DFT results

monoclinic hafnium oxide [P2$_{1}$/c], interstitial Co, N↑ − N↓ equivalent to 1 μB at q = +2 and 2 μB at q = +1 / HISS / mass-weighted atomic displacement between the relaxed +2 and +1 charge states: 2.16 amu^½ Å / peak atomic displacement for the +2/+1 charge-state pair: 0.15 Å